First-principles data

With r2SCAN meta-GGA, we obtain for WPO4F (C2/c) a D(E) averaged from about 0.4 eV below to about 0.4 eV above EF of 0.676 states/eV per atom.
With r2SCAN+rVV10, we obtain for Cu2GaFeO4 (P-6m2) a magnetization M of 0.62 μB/atom.
Calculations on OsFeNi4 (Pmmm, No. 47) with GGA-PBEsol yield a D(E) averaged from about 0.2 eV below to about 0.2 eV above EF of 0.909 states/eV per atom, a degree of spin polarisation around EF of 2.21 % and a maximum atom-resolved spin moment of 2.703 Bohr magnetons.
Calculations on HfGe7N8O4 (Imm2, No. 44) with mTASK yield an effective mass of electrons of 0.43 m0.